Calculated properties

PbLu2O4 (space group Cmcm)
functional: r²SCAN+rVV10
V/N: 14.3 Å3/atom

TiVNb6 (space group P4/mmm)
functional: r²SCAN
V/N: 17.3 Å3/atom

Mg2CdO3 (space group C2/c)
functional: r²SCAN
V/N: 10.7 Å3/atom

SrAg2GaSn (space group Imm2)
functional: PET-MAD-S 1.6 (machine-learned potential)
V/N: 23.4 Å3/atom